DFT results

Crystal	Space group	Case	Theory	Remark	Result
cubic AlAs	-	arsenic monovacancy (V_As), N_defect = 1e20 cm^-3, charge state +3, free-carrier scattering omitted	r²SCAN + T-matrix and Boltzmann transport	this method missed its lab check on dopants that give free carriers; the defect's scattering is probably a little low; a lower structure may have been missed; this charge state may not be the stable one	relative decrease in lattice thermal conductivity κL at 300 K 78 %; extra thermal resistivity at T = 300 K 35 m K/kW
interstitial C atom close to the interface between SiO₂ and 4H-SiC(112̄0)	-	0.9 Å into the amorphous SiO2 from interface 1, bonded to 1 C + 1 O at charge +2, bonded to 1 O at charge -2	HSE06	one site in one model; the defect moves or rebonds away from this site; its depth differs with its charge; this method missed its lab check	isotropic part of the C1̄3 hyperfine tensor on the atom with the most spin, charge state -1 610.2 MHz
the reaction C2H2* → 2 CH* on Ir(111) precovered with 15.5 Zn per nm²	-	1.03 nm² cell	harmonic transition-state theory on RPBE//rev-vdW-DF2	the saddle has no imaginary mode on a rigid slab	log10 kf(200 °C) in s⁻¹ -10.9; log10 kf(300 °C) in s⁻¹ -6.7; log10 kf(400 °C) in s⁻¹ -3.8; common logarithm of the rate constant of the back reaction in s⁻¹ per site, at 300 °C and unit coverages 9.3; log10 of the reactive sticking coefficient at 300 °C -23.2
a free-standing (001) film of 6 cation layers cut from brookite (Pbca) TiO2	-	indexed on a 9.2 × 5.4 × 5.1 Å cell, with 1 H2O taken up on each face per 50 Å² cell	r²SCAN+rVV10	not checked against measurements	percentage change from bulk in the separation of cation layers 1 and 2 (labelled from the surface inwards, mean of upper and lower faces) -0.6 %; percentage change from bulk in the separation of cation layers 2 and 3 (labelled from the surface inwards, mean of upper and lower faces) 0.8 %; percentage change from bulk in the separation of cation layers 3 and 4 (labelled from the surface inwards, mean of upper and lower faces) -0.5 %
interstitial F at the coincidence interface of B20 CoSi(001) with O-terminated α-quartz SiO2(0001)	-	most stable interstitial site, 1.54 nm² per solute atom, 8:7 coincidence of surface unit cells, 0° in-plane rotation, strain in SiO₂ of 2.9% and 1.8%	r2SCAN	not checked against measurements; an idealized interface, with no sites tried inside the SiO2; the partner has distorted; may not be fully relaxed; the host has moments that may be an artifact; the interface was relaxed in a higher electronic state	segregation energy, E_seg, with the solute at an interstitial site in bulk CoSi as reference (negative for attraction) -6.18 eV
ZrO2	Pca21	W on Zr's site	r²SCAN with HSE06 band edges	spin-orbit coupling matters here, and is left out; less sure for a partly filled d or f shell; the carriers may be the host's own; a charge may not be stable; the host's gap may be too narrow	(−3/−4) defect level above the top of the valence band 5.20 eV; (−3/−4) defect level below the bottom of the conduction band 0.30 eV
wurtzite Al0.83Sc0.17N with Lu on 12.5% of the cation sites	-	stress-free, one quasi-random Al34Sc8Lu6N48 cell	HSE06 on r²SCAN+rVV10 geometries	this method missed its lab check	computed energy gap (counting any defect levels) 4.70 eV
ML SnSe (structure type: SnS)	-	at +4% biaxial strain, in a form with the cell's two metals shifted opposite ways, on the polar form's lattice	PBEsol	not checked against measurements	energy relative to the polar phase 29.32 meV per 4-atom cell
monoclinic (P21/c) ZrO₂ with Al on 3.12% and Gd on 3.12% of cation sites and compensating vacancies on 1.56% of O sites	-	stress-free, Zr₃₀AlGdO₆₃ SQS supercell, one configuration	PBEsol	not checked against measurements	energy relative to the polar orthorhombic Pca2_1 phase -48.6 meV per formula unit
an SnS-type monolayer of GeSe	-	relaxed from a polar start	r²SCAN+rVV10	not checked against measurements	lattice parameter in the armchair direction 4.616 angstrom; unit-cell length along the zig-zag direction 3.772 angstrom; geometric thickness (between the outermost planes of atomic centers) 2.59 angstrom; polar displacement of the metal atoms along the armchair direction 0.577 angstrom; in-plane component of the 2D polarization 494 pC/m; Z_eff per metal atom over its polar displacement 4.7 e
Sc–Ni pair (neutral atoms, isolated)	-	lowest-lying state found, measured from the free-atom dissociation limit	scalar-relativistic r²SCAN	not checked against measurements	energy relative to the separated atoms at R = 1.1 Å 34.20 eV; energy relative to the separated atoms at R = 1.2 Å 18.79 eV; energy relative to the separated atoms at R = 1.3 Å 9.542 eV; energy relative to the separated atoms at R = 1.4 Å 4.068 eV; energy relative to the separated atoms at R = 1.5 Å 0.866 eV; energy relative to the separated atoms at R = 1.6 Å -0.961 eV
β-Si₃N₄	-	Si-site Mg next to H at an interstitial site, charge -1, atom: N with 2 Si at 1.65 Å and 1 Mg at 1.91 Å, 1.9 Å from the defect	r2SCAN	-	net Bader charge on N in the ground state -2.29 e; Bader charge difference Δq of N (defective minus pristine crystal) 0.02 e
AlMe3 adsorbed on chlorinated α-Al2O3(0001), with 5.1 terminal Cl and 5.1 bridging OH per nm²	-	coverage 0.73 per nm², reacted: split into AlC2H6Cl (with Cl from the surface, on Cl) and CH3 (on Al), 1 Al-C bond opened	ωB97M-V//r²SCAN+rVV10	not checked against measurements; counts from the monomer, though the vapour can be largely dimers; other products may be lower	reaction energy for chemisorption from the gas, with reaction at the surface (negative = exothermic) -0.95 eV
reaction Mo((CH3)3CN)2(N(CH3)2)2* → Mo((CH3)3CN)2(CH3NCH2)(N(CH3)2)* + H* on Mo(110) precovered with 4.6 NH per nm²	-	supercell area of 1.75 nm²	r²SCAN+rVV10//rev-vdW-DF2	the same calculation in rev-vdW-DF2 missed its lab check on clean surfaces' barriers	Ea from the adsorbed reactant 0.47 eV; transition-state energy relative to the gas-phase reactant -3.51 eV; ΔEa,app (covered − clean), with gas-phase reference states 1.32 eV
amorphous SiO₂ with 4.1 OH/nm²	-	reaction O-[C3H9Si]* + HfCp(NMe2)3 → O-Hf(C5H5)(NMe2)2* + [C3H9Si]NMe2 (HfCp(NMe2)3 = (cyclopentadienyl)tris(dimethylamido)hafnium) at a full inhibitor layer of (dimethylamino)trimethylsilane (bound by SiMe3(NMe2) + H* → SiC3H9* + C2H7N; 2.8 per nm²), surface cell area 1.45 nm²	r²SCAN+rVV10	an unconfirmed saddle; one patch of a glass that a learned potential made; the slab has a lower form	Bader charge of the reacting O atom at the transition state -1.67 e; Bader charge of the reacting Si atom at the transition state 2.98 e; Bader charge of the reacting Hf atom at the transition state 2.37 e; Bader charge of the reacting N atom at the transition state -1.23 e
otherwise clean Si(001)-2×1	-	reaction SiH2* → SiH* + H* (decomposition of an adsorbed fragment; the group's H moves to a surface Si atom that is two bonds from its site) bridging the two atoms of one dimer (Si and Si), 2.36 nm² cell	RPBE//r²SCAN+rVV10	r2SCAN+rVV10 missed its lab check on barriers; the path was followed in a higher electronic state	Ea 1.05 eV; Ea,rev 0.85 eV
H-covered Ge(001)-2×1	-	reaction H* + H* → H2(g) (recombinative desorption; both atoms leave one Ge atom) with both atoms from the first of two neighbouring top atoms that aren't dimerised (GeH-H and GeH-H), 2.56 nm² cell	transition-state theory on rev-vdW-DF2//r²SCAN+rVV10	r2SCAN+rVV10 missed its lab check on barriers	lg(k/s⁻¹) at 300 °C 1.1; lg(k/s⁻¹) at 400 °C 3.0; lg(k/s⁻¹) at 500 °C 4.4
pyrite-type OsO₂	-	r2SCAN-relaxed structure	LAK + Boltzmann transport with a constant mean free path	the same calculation in r2SCAN missed its lab check	normal Hall coefficient at 295 K (low field, negative for n-type conduction) 5.88 ×10⁻¹⁰ m³/C
amorphous InGaZnO4 of low density (5.24 g/cm³)	-	O atom (bonded to 2 In and 2 Zn at 2.01 to 2.20 Å), defect-free, quenched sample 4	LAK on r²SCAN geometries	such values missed their lab check; a learned potential made the glass	¹⁷O quadrupole coupling C_Q (eQV_zz/h) 2.86 MHz
GaAs	F-43m	interstitial Cu at the As core of the 90° Shockley partial, Burgers vector 1/6⟨112⟩, line along ⟨110⟩, glide plane (111), core structure: glide set, with the double-period reconstruction, one defect per 16.0 Å of line	HSE06 on r²SCAN geometries	not checked against measurements; includes the potential of a charged line, which depends on the cell	+1/-1 charge-state transition energy at the dislocation core, referenced to the bulk valence band edge 0.32 eV; -1/-3 charge-state transition energy at the dislocation core, referenced to the bulk valence band edge 0.76 eV
bare RuAl(110)	-	surface Al atom (bonded to 6 Ru and 2 Al, and to O of the adsorbate; 0.1 Å above the adsorbate-free surface's top heavy atom) beside intact adsorbed acetic acid, coverage 1.00 per nm²	PBEsol ΔSCF on r²SCAN+rVV10 geometries	its lab check passed, but had no case like this	Al 2p3/2 relative binding energy (substrate line set to zero) 0.66 eV
hexagonal GaN	-	Ga-site Sb, net magnetization 1 μB (q = +1), 0 μB (q = 0)	HSE06 + one-dimensional multiphonon theory	one vibration describes it poorly; from an extrapolated curve; other routes probably dominate; such values missed their lab check badly, and real capture can be far faster	hole capture cross-section σp at 300 K via direct multiphonon emission, defect charge q = 0 before capture 2.9e-23 cm²; hole capture cross-section σp at 150 K via direct multiphonon emission, defect charge q = 0 before capture 6.6e-24 cm²; hole capture cross-section σp at 450 K via direct multiphonon emission, defect charge q = 0 before capture 1.3e-22 cm²; Cp (300 K, direct multiphonon capture, defect charge q = 0 before capture) 2.9e-16 cm³/s; activation energy of the hole capture cross section near 300 K for charge state 0 0.08 eV
monoclinic HfO2	P21/c	Re on Hf's site, net spin 2 μB at charge +1 and 3 μB at charge 0	HSE06	a lower electronic state was found; such values missed their lab check	FWHM at 0 K of the luminescence from electron capture by a centre of charge +1 0.57 eV
gas-phase reaction TiEt(OMe)3 → Ti(OMe)3 + Et	-	-	a collision-limit estimate on PBE0-D3(BJ)	not checked against measurements	log10 of an upper bound on the high-pressure rate constant in s⁻¹ at 200 °C -2.2; log10 of an upper bound on the high-pressure rate constant in s⁻¹ at 300 °C 1.9; log10 of an upper bound on the high-pressure rate constant in s⁻¹ at 400 °C 4.7
the gas-phase reaction MnCp(CO)2(NCMe) → MnCp(CO)(NCMe) + CO	-	NCMe: acetonitrile	ωB97M-V//PBE0-D3(BJ)	this method missed its lab check; unsure, as CCSD(T) disagrees	bond dissociation enthalpy (BDE) at 298 K 140.9 kJ/mol; ΔG (298 K, 1 bar) 85 kJ/mol; ΔG (500 K, 1 bar) 47 kJ/mol; ΔG (700 K, 1 bar) 9 kJ/mol
one Pd atom on free-standing monolayer 1H-MoS2 with two S vacancies, one in each face and as close as they can be, at 2% biaxial tension	-	where it lands, in a periodic sheet of 79 atoms	HSE06+rVV10 on r²SCAN+rVV10 geometries	-	HOMO level, with the atom-side vacuum level as zero -6.11 eV; lowest unoccupied level relative to vacuum on the atom side -4.65 eV
Si2N2O	Cmc21	B on Si's site next to a vacancy of O, charge +1, atom: B with 3 N at 1.47 to 1.48 Å, part of the defect	r2SCAN	the vacancy's electrons may be shared out unevenly	net Bader charge on B in the ground state 2.22 e
As–Os pair (neutral atoms, isolated)	-	lowest electronic state found, head-on collision, vs. center-of-mass energy	scalar-relativistic PBE0	not checked against measurements	distance of closest approach at 1000 eV 0.673 angstrom; distance of closest approach at 3000 eV 0.4984 angstrom
wurtzite AlN	P63mc	K on Al's site, charge -2, no free-carrier scattering, 1e20 defects/cm³	HSE06 (partly with r²SCAN force constants) + T-matrix and Boltzmann transport	the same calculation in r2SCAN missed its lab check on dopants that give free carriers	mean phonon-defect scattering rate at 2 THz (mass perturbation only) 0.025 ns⁻¹; mean phonon-defect scattering rate at 3 THz (mass perturbation only) 0.14 ns⁻¹; mean phonon-defect scattering rate at 4 THz (mass perturbation only) 0.51 ns⁻¹; mean phonon-defect scattering rate at 6 THz (mass perturbation only) 4.9 ns⁻¹; mean phonon-defect scattering rate at 8 THz (mass perturbation only) 20 ns⁻¹; mean phonon-defect scattering rate at 12 THz (mass perturbation only) 17 ns⁻¹
S substituting for Sc at the coincidence interface of Al3Sc(111) with two sheets of graphene	-	1 solute per 0.87 nm², 3:16 surface-cell coincidence, twist 30°, graphene strain 1.8% and 1.8%	r²SCAN+rVV10	not checked against measurements; an idealized interface, with no sites tried inside the graphene; the solute relaxes over 1 Å off that site	solute binding energy at the most stable site relative to a substitutional site in bulk Al₃Sc, negative if bound -2.08 eV
orthorhombic Cu₃Al	No. 59	upper face (110), I along [001], single grain, diffuse surfaces (p = 0), lattice parameters with a less than b	r²SCAN + a Boltzmann size-effect model	not checked against measurements; its bulk resistivity comes from a calculation that missed its lab check	thin-film resistivity at 295 K and 5 nm thickness 12.9 uOhm cm; thin-film resistivity at 295 K and 10 nm thickness 9.38 uOhm cm; thin-film resistivity at 295 K and 20 nm thickness 7.34 uOhm cm
bond scission of adsorbed BHCl₂ that gives BHCl* and Cl* on ruthenium (0001)	-	-	optB88-vdW//rev-vdW-DF2	the same calculation in rev-vdW-DF2 missed its lab check	Ea from the adsorbed reactant 0.08 eV; transition-state energy relative to the gas-phase reactant -1.91 eV